Crystal  System  Method  Remark  Result
bare Mo(110)  reaction Ru(chd)(CO)3 → Ru(chd)(CO)2* + CO* (Ru(chd)(CO)3 = tricarbonyl(1,3-cyclohexadiene)ruthenium), 1.12 nm² cell  RPBE//r2SCAN+rVV10  r2SCAN+rVV10 missed its lab check on barriers  barrier height measured from the adsorbed state 0.31 eV; ETS relative to the separated reactants -2.14 eV
amorphous InGaZnO4 (cooled at 3 K/ps)  O atom (bonded to 1 In and 2 Ga; 3.15 Å from the defect) at an O vacancy holding one H (charge +1; as H on metal; the missing O was bonded to 3 In; nearest metals In at 1.9 Å, In at 2.2 Å, In at 2.3 Å, Ga at 2.9 Å and Ga at 3.5 Å)  r²SCAN  such values missed their lab check; a learned potential made the glass  ¹⁷O quadrupole coupling constant (C_Q) 2.58 MHz; asymmetry parameter of the nuclear quadrupole interaction 0.58
a-In–Ga–Zn–O with cation ratio In:Ga:Zn = 2:1:1  Ga atom (bonded to 4 O; 3.47 Å from the defect) at an O vacancy holding one H (charge +1; as H on metal; the missing O was bonded to 3 In and 1 Zn; nearest metals In at 1.9 Å, In at 2.2 Å, In at 2.3 Å, Ga at 3.5 Å and Zn at 3.5 Å)  r²SCAN  not checked against measurements; a learned potential made the glass; includes a lasting rearrangement of the glass; without the cell's charged background, about 0.2 eV higher per unit of positive charge; with the core hole its sign may differ  initial-state chemical shift of the Ga 1s binding energy from its mean in the defect-free film -0.43 eV; initial-state contribution to the Ga 1s binding energy shift, referenced to the same atom with no defect present -0.03 eV
Pt/a-Al₂O₃/Pt junction with (111)-oriented electrodes  model's 23 Al atoms bonded to four O in the amorphous Al2O3 in a stack  PBEsol on r2SCAN geometries  atoms' shifts narrowly missed their lab check; one small model of the interface; the shift's zero is unsure by a few tenths of an eV; the frozen core made Al's shifts 12% off in test molecules  average Al 2p binding energy shift without final-state screening, with zero at the mean line in amorphous Al₂O₃ at a distance of 3 to 5.5 Å from the metal 0.09 eV; minimum initial-state Al 2p core-level shift relative to the mean line in amorphous Al₂O₃ 3 to 5.5 Å from the metal -0.80 eV; upper end of the range of initial-state Al 2p XPS shifts relative to the mean line 3 to 5.5 Å away from the metal in amorphous Al₂O₃ 0.89 eV